Computed values

reaction Rh(acac)(cod)* → Rh(cyclo[CH2CH2CHCHCH2CHCHCH])(acac)* + H* on Rh(111) precovered with 5.7 CO per nm², 1.57 nm² cell, acac: acetylacetonate, cod: 1,5-cyclooctadiene by harmonic transition-state theory on optB88-vdW//rev-vdW-DF2 (remark: the same calculation in rev-vdW-DF2 missed its lab check on clean surfaces' barriers; any barrier to entering the layer is left out; may be too fast, as any rise to the separated fragments isn't counted) → log10(reaction probability per collision from the gas) at 300 °C, site blocking by the layer ignored 0.0
reaction Ru(cymene)(chd)* → Ru(cyclo[CH2CHCHCHCHCH])(cymene)* + H* on Ru(0001) precovered with 7.5 O per nm², 1.59 nm² cell, chd: 1,3-cyclohexadiene, cymene: p-cymene by harmonic transition-state theory on optB88-vdW//rev-vdW-DF2 (remark: the same calculation in rev-vdW-DF2 missed its lab check on clean surfaces' barriers; any barrier to entering the layer is left out; may be too fast, as any rise to the separated fragments isn't counted) → log10(reaction probability per collision from the gas) at 300 °C, site blocking by the layer ignored 0.0